DFT results

| Crystal | Case | Method | Remark | Result |
|---|---|---|---|---|
| non-crystalline InGaZnO4 | O atom (bonded to 3 In and 1 Ga; 3.61 Å from the defect) at interstitial H (charge -1; as H on metal; nearest metals Zn at 1.6 Å, Zn at 1.8 Å, In at 2.7 Å, In at 2.7 Å and Zn at 3.2 Å) | LAK on r2SCAN geometries | such values missed their lab check; a learned potential made the glass; usually not the lowest form at this charge; includes a lasting rearrangement of the glass | ¹⁷O quadrupolar coupling constant C_Q -1.26 MHz |
| amorphous In-Ga-Zn oxide (In:Ga:Zn = 3:1:1) | O atom (bonded to 2 In, 1 Ga and 1 Zn at 1.91 to 2.24 Å) (the higher in coupling of 2 such), defect-free, quenched sample 1 | HSE06 on r2SCAN geometries | such values missed their lab check; a learned potential made the glass | ¹⁷O quadrupolar coupling constant C_Q 2.97 MHz |
| amorphous In-Ga-Zn oxide (In:Ga:Zn = 1:3:2) | O atom (bonded to 1 In and 2 Ga at 1.84 to 2.21 Å), defect-free, quenched sample 7 | LAK on r2SCAN geometries | such values missed their lab check; a learned potential made the glass | ¹⁷O quadrupolar coupling constant C_Q 4.51 MHz |
| a-InGaZnO (In:Ga:Zn = 4:1:1) | O atom (bonded to 4 In; 3.62 Å from the defect) at interstitial H (charge -1; as a hydroxyl; nearest metals In at 2.4 Å, Zn at 2.5 Å, In at 2.5 Å, In at 2.8 Å and In at 2.9 Å) | r2SCAN meta-GGA | such values missed their lab check; a learned potential made the glass; metals trap two of the electrons, and in HSE06 such forms are almost never as stable as charge +1; includes a lasting rearrangement of the glass | ¹⁷O quadrupolar coupling constant C_Q 2.70 MHz; EFG asymmetry parameter η 0.66 |
| a-InGaZnO (In:Ga:Zn = 4:2:3) | O atom (bonded to 1 In, 2 Ga and 1 Zn; 3.46 Å from the defect) at interstitial H (charge -1; as a hydroxyl; nearest metals Zn at 2.5 Å, In at 2.7 Å, In at 2.7 Å, In at 2.9 Å and Ga at 3.1 Å) | LAK on r2SCAN geometries | such values missed their lab check; a learned potential made the glass; it may ionize in a larger cell; metals trap two of the electrons, and in HSE06 such forms are almost never as stable as charge +1; the sign means little, as η is near 1 | ¹⁷O quadrupolar coupling constant C_Q -1.84 MHz |
| a-InGaZnO (In:Ga:Zn = 2:1:2) | O atom (bonded to 2 Ga and 2 Zn; 2.81 Å from the defect) at an O vacancy (charge +2; the missing O was bonded to 1 In and 2 Ga; nearest metals Ga at 2.6 Å, In at 2.7 Å, Ga at 2.8 Å, Zn at 3.3 Å and Ga at 3.3 Å) | HSE06 on r2SCAN geometries | such values missed their lab check; a learned potential made the glass | ¹⁷O quadrupolar coupling constant C_Q -2.55 MHz |
| a-InGaZnO (In:Ga:Zn = 5:1:3) | O atom (bonded to 2 In, 1 Ga and 1 Zn; 3.60 Å from the defect) at an O vacancy (charge 0; the missing O was bonded to 3 In and 1 Zn; nearest metals In at 1.7 Å, In at 1.8 Å, In at 2.7 Å, Zn at 2.7 Å and In at 3.6 Å) | r2SCAN meta-GGA | such values missed their lab check; a learned potential made the glass | ¹⁷O quadrupolar coupling constant C_Q 1.72 MHz; EFG asymmetry parameter η 0.44 |
| non-crystalline In2O3 | O atom (bonded to 4 In at 2.12 to 2.34 Å), defect-free, quenched sample 3 | LAK on r2SCAN geometries | such values missed their lab check; a learned potential made the glass | ¹⁷O quadrupolar coupling constant C_Q 2.15 MHz |
| a-InGaZnO (In:Ga:Zn = 2:1:1) | O atom (bonded to 2 In and 2 Zn; 3.46 Å from the defect) at an O vacancy (charge 0; the missing O was bonded to 4 In; nearest metals In at 1.9 Å, In at 2.2 Å, In at 2.6 Å, In at 2.7 Å and Zn at 3.2 Å) | HSE06 on r2SCAN geometries | such values missed their lab check; a learned potential made the glass | ¹⁷O quadrupolar coupling constant C_Q 2.19 MHz |
| a-InGaZnO (In:Ga:Zn = 2:2:1) | O atom (bonded to 2 In, 1 Ga and 1 Zn at 1.83 to 2.39 Å), defect-free, quenched sample 4 | r2SCAN meta-GGA | such values missed their lab check; a learned potential made the glass | ¹⁷O quadrupolar coupling constant C_Q 4.50 MHz; EFG asymmetry parameter η 0.59 |
| amorphous Ga-Zn oxide (Ga:Zn = 1:5) | O atom (bonded to 2 Ga and 1 Zn; 2.81 Å from the defect) at an O vacancy holding two H (charge 0; as two H on metals; the missing O was bonded to 4 Zn; nearest metals Zn at 1.7 Å, Zn at 1.8 Å, Zn at 2.8 Å, Zn at 2.9 Å and Zn at 3.7 Å) | LAK on r2SCAN geometries | such values missed their lab check; a learned potential made the glass; the sign means little, as η is near 1 | ¹⁷O quadrupolar coupling constant C_Q -4.56 MHz |
| a-InGaZnO (In:Ga:Zn = 1:1:4) | O atom (bonded to 4 Zn; 3.74 Å from the defect) at an O vacancy (charge +2; the missing O was bonded to 2 Ga and 1 Zn; nearest metals Zn at 2.6 Å, Ga at 3.0 Å, Zn at 3.1 Å, Ga at 3.1 Å and In at 3.1 Å) | r2SCAN meta-GGA | such values missed their lab check; a learned potential made the glass; includes a lasting rearrangement of the glass | ¹⁷O quadrupolar coupling constant C_Q 1.56 MHz; EFG asymmetry parameter η 0.83 |